DFT results

1. In2O3 (Ia-3) with Bi on 6.25% of the In sites (1.9×10²¹ cm⁻³), periodic array of neutral dopants, site beside 6 O, at the undoped r2SCAN lattice, site symmetry -3, no spin-orbit coupling: HSE06 on r2SCAN geometries (remark: not checked against measurements; another form is close in energy, and other methods may prefer it) mean position of the Bi p level within the conduction band, referenced to E_v 5.72 eV, bottom of the Bi p level in the conduction band (above the valence band edge) 5.72 eV, bismuth p band top in the conduction band above the valence band edge 5.72 eV, occupancy of the Bi-derived p level in the CB 0.0 %, share on Bi of the Bi p level in the conduction band 34 %